First-principles data

formula  symmetry  theory  remark  calculated E_g [eV]
ZnTe2O5  Pbcn  HSE  -  3.3
GaNiBa  C2/m  r²SCAN+rVV10  -  0.0
TiP2H8Br6  P-3m1  HSE  -  2.8
LiNdTiO4  P4/nmm  HSE  4f levels left out  4.1
Ba6PSe2Br3  C2/m  HSE  -  0.0
YO2H2Br  P2_1/m  HSE  -  5.2
Co2ZrPa  Amm2  r²SCAN  -  0.0
C12H16Br4CuN2  P-1  r²SCAN+rVV10  -  0.9